DFT results

compound; case; functional; remark; result
hydrolysis of the Si–H bond of the silicon cluster model SiH(SiH3)2-H in water; in neat water with 6 additional explicit waters, associative route; PBE0-D3(BJ)/SMD//B3LYP-D4; "this method missed its lab check; in ωB97M-V/SMD it lies below a neighboring minimum, so is no barrier from that side"; Gibbs energy of the first transition state relative to the separated reactants (Si-O forms and 2 H transfers, 25 °C) 93.8 kJ/mol
aqueous Si-N scission with the HF/H3O⁺ pair as the etchant (SiF3-NHSi(CH3)3 cluster for SiCN); 3 extra explicit H2O, [preassociated etchant] = 1 M, associative mechanism; LC-ωPBE-D3(BJ)/SMD//B3LYP-D4; "this method missed its lab check; no saddle was found, so a constrained structure stands in for it"; Gibbs energy of the first transition state relative to the separated reactants (Si-F forms and H transfer, 25 °C) 44.6 kJ/mol
silicon nitride wet-etch step in which water, aided by H2SO4, cleaves the Si-N bond of the model cluster Si(NHSiH3)2F-NHSiH3 in aqueous solution; 3 extra explicit H2O, [preassociated etchant] = 1 M, associative mechanism; LC-ωPBE-D3(BJ)/SMD//B3LYP-D4; "this method missed its lab check; no saddle was found, so a constrained structure stands in for it"; Gibbs energy of the first transition state relative to the separated reactants (Si-O forms, 25 °C) 29.1 kJ/mol
hydrolytic cleavage of the silicon–nitrogen bond of the SiCN model compound SiF3-NHSi(CH3)3 by H3O⁺ in aqueous acid; 3 extra explicit H2O, [etchant] = 1 M, associative pathway; ωB97M-V/SMD//B3LYP-D4; "this method missed its lab check; in ωB97M-V/SMD it lies below a neighboring minimum, so is no barrier from that side; probably too high, as the hydronium must stay beside the bond"; "Gibbs energy of the first transition state relative to the separated reactants (Si-O forms, 25 °C) 49.0 kJ/mol; Gibbs energy of the second transition state relative to the separated reactants (H transfer, 25 °C) 49.0 kJ/mol"
NH3-assisted hydrolysis of the Ge–Ge bond in the germanium cluster model GeH(GeH3)2-GeH3 in aqueous solution; 3 additional explicit water molecules, 1 M etchant, direct pathway without adduct formation; r2SCAN-D4/SMD//B3LYP-D4; "this method missed its lab check; no saddle was found, so a constrained structure stands in for it"; Gibbs energy of the first transition state relative to the separated reactants (Ge-O forms and Ge-Ge breaks, 25 °C) 128.4 kJ/mol
Si–N bond cleavage by aqueous NH2O⁻ in the silicon nitride cluster model Si(NHSiH3)3-NH2; 3 extra explicit H2O, [etchant] = 1 M, associative pathway; ωB97M-V/C-PCM//B3LYP-D4; this method missed its lab check; "Gibbs energy of the first transition state relative to the separated reactants (Si-O forms and H transfer, 25 °C) 61.8 kJ/mol; Gibbs energy of the first intermediate relative to the separated reactants (adduct, 25 °C) 25.9 kJ/mol; Gibbs energy of the second transition state relative to the separated reactants (H transfer, 25 °C) 42.8 kJ/mol; Gibbs energy of the second intermediate relative to the separated reactants (adduct, 25 °C) 6.6 kJ/mol"
Sn(CH3)(OH)2-OSn(OH)2CH3 cluster (model of a Sn-oxo resist) undergoing Sn-O bond cleavage by H2PO4⁻ in aqueous solution; 3 extra explicit H2O, [etchant] = 1 M, incoming ligand coordinates to the metal first; r2SCAN-D4/SMD//B3LYP-D4; "this method missed its lab check; includes the metal's uptake of water; the metal may hold too few waters; forms with a further bridge, which can be much lower, were left out"; "Gibbs energy of the first transition state relative to the separated reactants (Sn-O forms, 25 °C) -18.4 kJ/mol; Gibbs energy of the second intermediate relative to the separated reactants (with the bond whole and a new group other than water on the metal, 25 °C) -52.5 kJ/mol; Gibbs energy of the product complex relative to the separated reactants (25 °C) -34.4 kJ/mol"
the aqueous cleavage of the Si-Cl bond of Si(SiH3)3-Cl (a cluster model of silicon after a halogen's etch) by acid hydrolysis with H3O⁺; 4 further explicit waters, etchant at 1 mol/L, associative path; ωB97M-V/SMD//B3LYP-D4; "this method missed its lab check; in ωB97M-V/SMD it lies below a neighboring minimum, so is no barrier from that side; probably too high, as the hydronium must stay beside the bond"; Gibbs energy of the first transition state relative to the separated reactants (Si-O forms, 25 °C) 39.2 kJ/mol
Hf-O cleavage by aqueous acetic acid in a Hf(OH)3-OHf(OH)3 cluster representing HfO2; 3 extra explicit H2O, [etchant] = 1 M, incoming ligand coordinates to the metal first; ωB97M-V/SMD//B3LYP-D4; "this method missed its lab check; includes the metal's uptake of water; the metal may hold too few waters; forms with a further bridge, which can be much lower, were left out"; Gibbs energy of the first transition state relative to the separated reactants (Hf-O forms, 25 °C) -84.2 kJ/mol
Sn–O bond cleavage in Sn(CH3)2(OH)-OSn(OH)2CH3 (tin-oxo photoresist cluster model) by HCl in aqueous solution; reactants plus 3 explicit H2O, preformed etchant complex conc. 1 M, incoming group attaches to the metal first; LC-ωPBE-D3(BJ)/SMD//B3LYP-D4; "this method missed its lab check; the vibrations don't confirm a saddle; includes the metal's uptake of water; the metal may hold too few waters; forms with a further bridge, which can be much lower, were left out"; Gibbs energy of the first transition state relative to the separated reactants (Sn-Cl forms, 25 °C) -23.7 kJ/mol
the aqueous cleavage of the Si-N bond of Si(SiH3)3-NHSiH3 (a cluster model of silicon-rich nitride) by water; 3 further explicit waters, in pure water, associative path; ωB97M-V/C-PCM//B3LYP-D4; "this method missed its lab check; in ωB97M-V/SMD it lies below a neighboring minimum, so is no barrier from that side"; "Gibbs energy of the first transition state relative to the separated reactants (Si-O forms and 2 H transfers, 25 °C) 111.4 kJ/mol; Gibbs energy of the second transition state relative to the separated reactants (Si-N breaks and H transfer, 25 °C) 104.8 kJ/mol"
the aqueous cleavage of the Si-Br bond of Si(SiH3)3-Br (a cluster model of silicon after a halogen's etch) by water; 4 further explicit waters, in pure water, associative path; ωB97M-V/SMD//B3LYP-D4; "this method missed its lab check; no saddle was found, so a constrained structure stands in for it"; Gibbs energy of the first transition state relative to the separated reactants (Si-O forms, 25 °C) 32.3 kJ/mol